DFT results

In-site Pb (6-fold site) in In₃Pd₂ (P3̄m1) (Pb doping level: 5.56%) was studied in WC, where its electronic DOS in a window of about ±0.4 eV centered on the Fermi energy equals 0.302 states/eV per atom.